DFT results

r2SCAN predicts that Cu3VTeS3 in R3m (at 300 K) has a frequency below which phonons contribute 50% of κL of 43 cm-1 and a frequency below which phonons contribute 90% of κL of 67 cm-1.
r2SCAN gives Ca3TeO6 in R-3 (at 300 K) a κL ∥ a (within one 100 nm grain) of 5.3 W/m-K, a b-axis lattice thermal conductivity of a single 100 nm grain of 5.3 W/m-K and a phonon thermal conductivity in the c direction inside one 100 nm grain of 4.8 W/m-K.
r2SCAN predicts that rhombohedral Nd3Pt2 in R-3 has a total e–ph coupling constant of 0.80, a percentage of the electron-phonon coupling constant λ from the three lowest branches of 23 %, a superconducting transition temperature neglecting 4f magnetic moments of 2.9 K, an anisotropic superconducting Tc neglecting 4f magnetic moments of 2.9 K, a McMillan Tc neglecting 4f magnetic moments of 3.1 K and an Allen-Dynes superconducting critical temperature in the absence of 4f moments of 3.2 K.
r2SCAN and HSE06 predicts that hexagonal Nd3MnGaS7 in P63 (remark: signs depend on the cell's orientation) has a piezoelectric charge constant (d14) of -1.0 pC/N, a piezoelectric charge constant (d15) of 2.0 pC/N, a piezoelectric charge constant (d31) of 14.8 pC/N and a piezoelectric charge constant (d33) of -42.0 pC/N.
r2SCAN gives hexagonal TmAgSn in P63mc an a-axis plasma energy of 2.3 eV and a c-axis plasma frequency of 1.4 eV.
r2SCAN+U gives cubic RbUO3 in Pm-3m (absolute temperature 600 K) a lattice thermal conductivity of 4.2 W/m-K, an isotopically pure lattice thermal conductivity of 4.2 W/m-K, a κL at 100 nm grain size of 3.7 W/m-K, a lattice thermal diffusivity αL of 1.7 mm²/s, a constant-volume heat capacity of 2.44 MJ/(m³ K) and a Cv-weighted anharmonic phonon linewidth as % of frequency of 4.9.
r2SCAN+rVV10 predicts that monoclinic NdYb3S6 in P21/m (absolute temperature 300 K) (remark: metallic, and in good metals electrons carry most of the heat; the lattice part leaves out scattering by electrons, so may be too high) has an a-axis lattice thermal conductivity of 3.2 W/m-K, a b-axis lattice thermal conductivity of 4.8 W/m-K and a κph ∥ c of 2.2 W/m-K.
r2SCAN predicts that triclinic ZnGa2Se3S in P1 has a Kurtz–Perry effective second-harmonic generation coefficient dKP of 25.3 pm/V, a max. d_SHG (all polarizations parallel) of 37.5 pm/V and a Miller's rule coefficient Δ of 0.158 pm/V.